DFT results

Compound  Symmetry  Theory  Net magnetic moment [μB per atom]
rhombohedral Li4NiCo3O8  R-3m  DFT (r2SCAN)  0.1